{"formula": "InBNAs", "sg": "R3m", "xc": "PBEsol", "atomic volume [Å³ per atom]": 14.4}
{"formula": "CdTa2O6", "sg": "C2/m", "xc": "PET-OMAD-S (machine-learned potential)", "atomic volume [Å³ per atom]": 13.3}
{"formula": "Cd2Sn3O8", "sg": "C2/m", "case": "at p = 6 GPa", "xc": "HSE06", "atomic volume [Å³ per atom]": 13.0}
{"formula": "V5Fe", "sg": "P4/mmm", "xc": "HSE12s", "atomic volume [Å³ per atom]": 12.4}
{"formula": "antiperovskite Sr3SnO", "sg": "Pm-3m", "xc": "optB88-vdW", "atomic volume [Å³ per atom]": 27.4}
{"formula": "MgCuGa", "sg": "I4mm", "xc": "PBEsol", "atomic volume [Å³ per atom]": 15.5}
{"formula": "1T-ZrS2", "xc": "PET-OMat-S+D3(BJ) (machine-learned potential)", "atomic volume [Å³ per atom]": 21.8}
{"formula": "Ba2Pt2SnSbGe4", "sg": "Amm2", "xc": "r²SCAN", "atomic volume [Å³ per atom]": 23.6}
{"formula": "Cs2Rb2OI2", "sg": "I4/mmm", "xc": "r²SCAN", "atomic volume [Å³ per atom]": 43.5}
{"formula": "CuAgZnSiSTe3", "sg": "P1", "case": "biaxially strained by +1.6% in the (001) plane", "xc": "HSE06", "atomic volume [Å³ per atom]": 26.4}
{"formula": "CaIrSn", "sg": "P4/nmm", "case": "biaxially strained by -1.5% in the (001) plane", "xc": "r²SCAN", "atomic volume [Å³ per atom]": 22.7}
{"formula": "AlSiCN", "sg": "P3m1", "xc": "vdW-DF-cx", "atomic volume [Å³ per atom]": 10.6}
{"formula": "Y3TaSe7", "sg": "Cmcm", "xc": "PBEsol", "atomic volume [Å³ per atom]": 25.7}
{"formula": "MgZn2Al3", "sg": "Cmmm", "xc": "OFR2", "atomic volume [Å³ per atom]": 16.1}
{"formula": "Si2Ge3C", "sg": "Imm2", "case": "at p = 5 GPa", "xc": "LDA", "atomic volume [Å³ per atom]": 16.4}
{"formula": "ZnCd2Al3Bi3Te3", "sg": "Cm", "xc": "r²SCAN", "atomic volume [Å³ per atom]": 32.5}